Calculated properties

Calculations on Ti-doped InGaZnO₄ (R3m, 25% of Ga sites substituted, 3.1×10²¹ cm⁻³) (Ga and Zn ordered into separate layers, periodic impurities in the neutral charge state, lattice vectors from r2SCAN before doping, SOC off) with TASK on r2SCAN geometries (remark: not checked against measurements; dopant states pin the Fermi level, so the carrier count is an estimate) yield a mean energy of the second-lowest minority-spin Ti d level in the conduction band (above the valence band edge) of 5.24 eV, a bottom of the second-lowest minority-spin Ti d level in the conduction band (above the valence band edge) of 4.94 eV, a top of the second-lowest minority-spin Ti d level in the conduction band (above the valence band edge) of 5.56 eV, a filling of the second-lowest minority-spin Ti d level in the conduction band of 0.0 % and a share on Ti of the second-lowest minority-spin Ti d level in the conduction band of 78 %.